Computed values

amorphous InGaZnO4 (cooled at 270 K/ps), mean spectrum of 8 random O atoms, defect-free, quenched sample 3, 1 eV broadening, energy scale calibrated to ZnO's measured peak
functional: r2SCAN with a full core hole
remark: such values missed their lab check; a learned potential made the glass
onset of the O K-edge absorption (where the cross-section reaches 0.25 Mb): 531.77 eV
centroid of the O K-edge absorption (over 528 to 548 eV): 538.42 eV
peak energy of the O K-edge absorption (the only peak): 534.2 eV